crystal, symmetry, experiment, theory, result
CuInO(AsO4), P21/c, -, r2SCAN+rVV10, density 5.71 g/cm³; energy above competing phases 57 meV/atom; cohesive energy 4.41 eV/atom
triclinic Ti-Cr-Sn compound Ti2CrSn4, P-1, -, DFT (r2SCAN), density 6.89 g/cm³; energy above competing phases 62 meV/atom; cohesive energy 3.85 eV/atom; states at Fermi level 0.54 per eV per atom
tetragonal Mg-Zr-Cr compound Mg2ZrCr, P4/nmm, -, DFT (r2SCAN), density 3.93 g/cm³; cohesive energy 3.13 eV/atom; states at Fermi level 0.337 per eV per atom
Al2(P2O6)(O2), P-1, "Al2(P2O6)(O2) (berlinite, P3121): density 2.62 g/cm³ (calculated from X-ray cell)", DFT (r2SCAN), density 2.38 g/cm³; energy above competing phases 486 meV/atom; cohesive energy 5.43 eV/atom
orthorhombic sodium mercury arsenide NaHgAs, Fddd, -, r2SCAN+rVV10, density 5.98 g/cm³; energy above competing phases 20 meV/atom; cohesive energy 1.96 eV/atom
triclinic SrCu3SbO5, P1, -, DFT (r2SCAN), density 6.03 g/cm³; energy above competing phases 59 meV/atom; cohesive energy 4.48 eV/atom; states at Fermi level 0.02 per eV per atom
RbFeSe2, C2/c, -, DFT (r2SCAN), density 4.17 g/cm³; energy above competing phases 55 meV/atom; cohesive energy 3.51 eV/atom
tetragonal titanium chromium manganese carbide TiCrMnC, P4/nmm, -, DFT (r2SCAN), density 5.76 g/cm³; cohesive energy 5.22 eV/atom; states at Fermi level 0.523 per eV per atom
triclinic BiMoSbSe5, P1, -, r2SCAN+rVV10, density 6.21 g/cm³; energy above competing phases 42 meV/atom; cohesive energy 3.57 eV/atom
tetragonal Li9Fe10Se12S8, I-4, -, r2SCAN+rVV10, density 3.63 g/cm³; energy above competing phases 33 meV/atom; cohesive energy 3.87 eV/atom; states at Fermi level 0.30 per eV per atom
TaWO4, Pmn21, -, r2SCAN+U, density 9.91 g/cm³; states at Fermi level 0.121 per eV per atom
orthorhombic tellurium dioxide, P212121, "TeO2 (P41212): cohesive energy 3.57 eV per atom (heats of formation); TeO2 (tetragonal, P41212): density 5.99 g/cm³ (298 K, X-ray density)", r2SCAN+rVV10, density 6.08 g/cm³; energy above competing phases -64 meV/atom; cohesive energy 3.85 eV/atom
orthorhombic zinc ruthenium oxide ZnRu2O5, Pmn21, -, DFT (r2SCAN), density 6.69 g/cm³; energy above competing phases 32 meV/atom; cohesive energy 4.81 eV/atom; states at Fermi level 0.28 per eV per atom
CsRb2Au3Bi2, R-3m, -, DFT (r2SCAN), density 7.67 g/cm³; cohesive energy 2.58 eV/atom
tetragonal Au-Zn-Bi compound AuZn2Bi, P4/mmm, -, r2SCAN+rVV10, density 11.26 g/cm³; energy above competing phases 43 meV/atom; cohesive energy 2.54 eV/atom; states at Fermi level 0.31 per eV per atom
orthorhombic manganese rhodium zirconium oxide MnRhZrO5, Pbam, -, r2SCAN+U, density 6.35 g/cm³; energy above competing phases 124 meV/atom; states at Fermi level 0.24 per eV per atom
orthorhombic Cr3SiP2, Pnma, -, DFT (r2SCAN), density 4.88 g/cm³; energy above competing phases 85 meV/atom; cohesive energy 4.03 eV/atom; states at Fermi level 0.25 per eV per atom
orthorhombic zinc tin selenide Zn3SnSe5, C2221, -, r2SCAN+rVV10, density 5.33 g/cm³; energy above competing phases 21 meV/atom; cohesive energy 3.13 eV/atom
monoclinic Te2S3, Cm, -, r2SCAN+rVV10, density 4.46 g/cm³; energy above competing phases 76 meV/atom; cohesive energy 2.77 eV/atom
orthorhombic sodium cobalt oxide Na3CoO4, Pmn21, -, r2SCAN+U, density 2.75 g/cm³; energy above competing phases 114 meV/atom
orthorhombic indium boride InB, Immm, -, DFT (r2SCAN), density 5.99 g/cm³; energy above competing phases 340 meV/atom; cohesive energy 3.95 eV/atom; states at Fermi level 0.25 per eV per atom
orthorhombic Mg3SbP, Ibca, -, r2SCAN+rVV10, density 2.97 g/cm³; energy above competing phases 41 meV/atom; cohesive energy 2.97 eV/atom
TaSi, C2/m, -, DFT (r2SCAN), density 11.18 g/cm³; energy above competing phases 192 meV/atom; cohesive energy 6.70 eV/atom; states at Fermi level 0.48 per eV per atom
monoclinic Cr-Ni-Ga compound CrNi2Ga2, C2/m, -, DFT (r2SCAN), density 7.63 g/cm³; energy above competing phases 26 meV/atom; cohesive energy 3.99 eV/atom; states at Fermi level 0.34 per eV per atom